compound & space group & method & remark & formation energy [eV/atom] \\
\hline
ordered In$_{0.5}$Ga$_{0.5}$Se$_{0.875}$Te$_{0.125}$ & P3m1 & DFT-LDA & doubtful: it includes the strain energy of another functional's geometry & -0.46 \\
Ba$_2$ScBiO$_6$ & R-3 & MACE-MPA-0 (machine-learned potential) & - & -2.56 \\
BaAl$_2$ZrO$_6$ & R32 & SevenNet-l3i5 (machine-learned potential) & - & -2.83 \\
MgGeO$_2$ & I4mm & r2SCAN+D3(BJ) & - & -1.95 \\